| formula | case | method | remark | result |
|---|---|---|---|---|
| antipolar orthorhombic Pbca Hf0.5Zr0.5O2 with cation fractions of 12.5% scandium and 12.5% tantalum | cell and ions relaxed to zero stress, single Hf12Zr12Sc4Ta4O64 SQS cell | HSE06 on r²SCAN+rVV10 geometries | not checked against measurements | calculated band gap (counting any defect levels) 5.17 eV |
| tetragonal (P42/nmc) ZrO2 with Gd on 6.25% of the cation sites and compensating vacancies on 1.56% of the O sites | clamped to the polar phase's (001) plane at +1% biaxial strain, in its own lowest orientation, one quasi-random Zr30Gd2O63 cell | HSE06 on r²SCAN+rVV10 geometries | not checked against measurements; 4f levels left out | calculated band gap (counting any defect levels) 5.56 eV |
| rs-Al0.67Sc0.33N with 2.08 cation% Y | cell and ions relaxed to zero stress, single Al31Sc16YN48 SQS cell | r2SCAN | the same calculation in HSE06 missed its lab check | calculated band gap (counting any defect levels) 1.55 eV |
| wz-AlN with a cation-site B concentration of 25% | cell and ions relaxed to zero stress, single Al36B12N48 SQS cell | HSE06 | this method missed its lab check | calculated band gap (counting any defect levels) 5.20 eV |
| polar orthorhombic (Pca21) HfO2 with Mg on 6.25% of the cation sites and compensating vacancies on 3.12% of the O sites | (111) film at +2% biaxial strain, one quasi-random Hf30Mg2O62 cell | HSE06 on r²SCAN+rVV10 geometries | not checked against measurements | calculated band gap (counting any defect levels) 5.53 eV |
| polar orthorhombic (Pca21) Hf0.5Zr0.5O2 with Gd on 12.5% of the cation sites, Ge on 6.25% of the cation sites and compensating vacancies on 3.12% of the O sites | stress-free, one quasi-random Hf13Zr13Gd4Ge2O62 cell | r2SCAN | not checked against measurements; 4f levels left out | calculated band gap (counting any defect levels) 4.13 eV |
| vacancy-compensated Be-doped ZrO2 (monoclinic, P21/c) with 9.38% Be on cation sites and 4.69% vacancies on O sites | cell and ions relaxed to zero stress, single Zr29Be3O61 SQS cell | LDA | not checked against measurements | calculated band gap (counting any defect levels) 3.45 eV |
| rutile-type TiO2–HfO2 superlattice with (100) interfaces | alternating 2 and 2 cation planes, zero stress, space group Pc | DD-PBE0 on r²SCAN+rVV10 geometries | not checked against measurements | calculated band gap 3.95 eV |
| perovskite-structured SrHfO3 | +1% biaxial strain in the (001) film plane, Pnma symmetry | HSE06 on r²SCAN+rVV10 geometries | not checked against measurements | calculated band gap 5.82 eV |
| wurtzite GaN alloyed with Zn and Zr at 4.17% and 4.17% of the cation sites, respectively | cell and ions relaxed to zero stress, single Ga44Zn2Zr2N48 SQS cell | r²SCAN+rVV10 | the same calculation in HSE06 missed its lab check | calculated band gap (counting any defect levels) 2.22 eV |
| wz-AlN with a cation-site La concentration of 8.33% | stress-free, one Al44La4N48 SQS, most favourable unconstrained ferroelectric reversal path identified in a cell of 48 f.u. | HSE06 on r²SCAN+rVV10 geometries | - | calculated band gap (at the transition state) 4.05 eV |
| tetragonal P42/nmc HfO2 with Nd substituting 18.8% of the cation sites and charge-compensating vacancies on 4.69% of the O sites | cell and ions relaxed to zero stress, single Hf26Nd6O61 SQS cell | HSE06 on r²SCAN+rVV10 geometries | not checked against measurements; the tetragonal cell is distorted, and is tetragonal only on average; nearer to cubic than to tetragonal; 4f levels left out | calculated band gap (counting any defect levels) 5.60 eV |
| h-BN-like GaN with 12.5% Zr and 4.17% compensating vacancies on the cation sublattice, constrained to be planar | cell and ions relaxed to zero stress, single Ga40Zr6N48 SQS cell | LDA | the same calculation in HSE06 missed its lab check | calculated band gap (counting any defect levels) 1.71 eV |
| polar orthorhombic (Pca21) ZrO2 | clamped to the polar phase's (001) plane at +3% biaxial strain, in its own lowest orientation | HSE06 on r²SCAN+rVV10 geometries | not checked against measurements | calculated band gap 5.39 eV |
| Sc-doped polar orthorhombic ZrO2 (Pca2₁) with Sc on 6.25% of cation sites and charge-compensating vacancies on 1.56% of O sites | film constrained in plane to the (111) net of the polar phase, biaxially strained by 0%, own lowest-energy orientation, alloy modeled by one Zr30Sc2O63 SQS | PBEsol | not checked against measurements | calculated band gap (counting any defect levels) 3.41 eV |
| 180° domain wall on (10-10) in R3c LiTaO3 | the X wall | HSE06 on r²SCAN+rVV10 geometries | not checked against measurements | calculated band gap (of a single domain, on the supercell's k-mesh) 5.42 eV; calculated band gap (with the walls, on the supercell's k-mesh) 5.03 eV; valence band edge relative to a single domain's 0.04 eV; conduction band edge relative to a single domain's -0.35 eV |
| polar orthorhombic (Pca2_1) HfO2, Sc on 6.25% of cation sites, compensating O vacancies on 1.56% of O sites, uncompensated O vacancies on 3.12% of O sites | stress-free, single Hf30Sc2O61 special quasirandom structure, collective polarization reversal through the nonpolar tetragonal intermediate | HSE06 on r²SCAN+rVV10 geometries | - | calculated band gap (at the transition state) 2.34 eV |
| wurtzite AlN alloyed with Li and Ta at 12.5% and 12.5% of the cation sites, respectively | cell and ions relaxed to zero stress, single Al36Li6Ta6N48 SQS cell | HSE06 | this method missed its lab check | calculated band gap (counting any defect levels) 1.14 eV |
| bilayer of WSSe (Se-W-S from the bottom) on MoSSe (S-Mo-Se from the bottom) in AbA BcB stacking | stacking order: bottom → top, anions: uppercase, in-plane lattices: strained to match | HSE06 on r²SCAN+rVV10 geometries | not checked against measurements | calculated band gap 1.75 eV |
| tetragonal P42/nmc Hf0.5Zr0.5O2 with Lu substituting 18.8% of the cation sites and charge-compensating vacancies on 4.69% of the O sites | cell and ions relaxed to zero stress, single Hf13Zr13Lu6O61 SQS cell | HSE06 | not checked against measurements; the tetragonal cell is distorted, and is tetragonal only on average; nearer to cubic than to tetragonal | calculated band gap (counting any defect levels) 5.51 eV |
| Al,Ce-codoped polar orthorhombic (Pca2_1) HfO2 with Al on 12.5% and Ce on 6.25% of the cation sites and compensating vacancies on 3.12% of the O sites | zero stress, single Hf26Al4Ce2O62 SQS cell, homogeneous polarization switching with polar and spacer layers interchanged | HSE06 on r²SCAN+rVV10 geometries | - | calculated band gap (at the transition state) 3.60 eV |
| tetragonal P42/nmc Hf0.5Zr0.5O2 with Sm substituting 18.8% of the cation sites and charge-compensating vacancies on 4.69% of the O sites | cell and ions relaxed to zero stress, single Hf13Zr13Sm6O61 SQS cell | LDA | not checked against measurements; the tetragonal cell is distorted, and is tetragonal only on average; nearer to cubic than to tetragonal; 4f levels left out | calculated band gap (counting any defect levels) 3.62 eV |
| tetragonal P42/nmc ZrO2 with Lu substituting 6.25% of the cation sites and charge-compensating vacancies on 1.56% of the O sites | film constrained in plane to the (001) net of the polar phase, biaxially strained by -2%, own lowest-energy orientation, alloy modeled by one Zr30Lu2O63 SQS | HSE06 on r²SCAN+rVV10 geometries | not checked against measurements | calculated band gap (counting any defect levels) 5.53 eV |
| Mg-doped polar orthorhombic HfO2 (Pca2₁) with Mg on 3.12% of cation sites and charge-compensating vacancies on 1.56% of O sites | film constrained in plane to the (001) net of the polar phase, biaxially strained by +1%, own lowest-energy orientation, alloy modeled by one Hf31MgO63 SQS | r2SCAN | not checked against measurements | calculated band gap (counting any defect levels) 4.30 eV |
| polar orthorhombic (Pca21) HfO2 with La on 6.25% of the cation sites and F on 3.12% of the anion sites | cell and ions relaxed to zero stress, single Hf30La2O62F2 SQS cell | PBEsol | not checked against measurements | calculated band gap (counting any defect levels) 4.29 eV |
| polar orthorhombic (Pca21) HfO2 with Ni on 6.25% of the cation sites and compensating vacancies on 3.12% of the O sites | stress-free, one quasi-random Hf30Ni2O62 cell | r2SCAN | not checked against measurements | calculated band gap (counting any defect levels) 2.46 eV |
| rutile TiO2 with 4 In for Ti and 4 Sb for Ti in 8 formula units | lowest arrangement found, stress-free, space group P-421m | DD-PBE0 on r²SCAN+rVV10 geometries | not checked against measurements | calculated band gap 2.94 eV |
| wurtzite GaN alloyed with Ca and Ta at 4.17% and 2.08% of the cation sites, respectively | cell and ions relaxed to zero stress, single Ga45Ca2TaN48 SQS cell | LDA | the same calculation in HSE06 missed its lab check | calculated band gap (counting any defect levels) 1.91 eV |
| vacancy-compensated Mg-doped ZrO2 (monoclinic, P21/c) with 6.25% Mg on cation sites and 3.12% vacancies on O sites | cell and ions relaxed to zero stress, single Zr30Mg2O62 SQS cell | LDA | not checked against measurements | calculated band gap (counting any defect levels) 3.56 eV |
| polar orthorhombic (Pca21) HfO2 with Al on 12.5% of the cation sites and F on 6.25% of the anion sites | cell and ions relaxed to zero stress, single Hf28Al4O60F4 SQS cell | LDA | not checked against measurements; a more distorted form of the stress-free polar phase is lower | calculated band gap (counting any defect levels) 4.29 eV |
| 0°-aligned heterobilayer with a WSe2 bottom layer, a MoSe2 top layer and the stacking sequence AbA BcB | stacking order: bottom → top, anions: uppercase, in-plane lattices: strained to match | HSE06 on r²SCAN+rVV10 geometries | not checked against measurements | calculated band gap 1.71 eV |
| vacancy-compensated Ba-doped ZrO2 in the antipolar Pbca structure, 3.12% Ba on cation sites, 1.56% V_O on O sites | film constrained in plane to the (001) net of the polar phase, biaxially strained by +3%, own lowest-energy orientation, alloy modeled by one Zr31BaO63 SQS | PBEsol | not checked against measurements | calculated band gap (counting any defect levels) 3.61 eV |